First-principles data

ZrTaSeTe3 (P3m1) by HSE06+D3(BJ) → density of states within about 0.4 eV of the Fermi level 0.350 states/eV per atom
C3NbTi2 (P-3m1), (10-10) slab, film thickness 5.3 Å by HSE12 → work function 3.93 eV
O10SrV4 (P-1) by HSE06 hybrid DFT → formation energy -2.66 eV/atom
Ga3In2PSb4 (Cm) by r2SCAN meta-GGA → lattice constant a 7.562 Å, lattice constant b 4.366 Å, lattice constant c 18.09 Å
Mg5SSe4 (Immm) by vdW-DF (remark: doubtful: it includes the strain energy of another functional's geometry) → formation energy -1.39 eV/atom
MoRu5Ta2W2 (P2/m) by r2SCAN+rVV10 → density of states within about 0.4 eV of the Fermi level 0.598 states/eV per atom
Y2SnN (R-3m) by optPBE-vdW → density of states within about 0.4 eV of the Fermi level 0.324 states/eV per atom
scandium tantalate (P2_1), (001) slab, film thickness 5.1 Å by DFT (PBEsol) → electron affinity 1.42 eV
GePd2 (P31m), Pt_Ge (site 2 of 2), 1 in every 9 substituted by r2SCAN+D3(BJ)+SOC (remark: doubtful: it includes the strain energy of another functional's geometry) → substitution energy 1.99 eV
B4Ta3 (Immm), Fe_Ta (7-fold site), 1 in every 15 substituted by r2SCAN+rVV10 (remark: doubtful: it includes the strain energy of another functional's geometry) → substitution energy 1.86 eV
MoS3TaTe (Pm) by vdW-DF3-opt2 → density of states within about 0.4 eV of the Fermi level 0.367 states/eV per atom
germanium(IV) sulfide (Fdd2), B_Ge (site 1 of 2), 1 in every 12 substituted by ωB97X → net spin moment of the cell 1 μB, largest spin moment on one atom 0.330 μB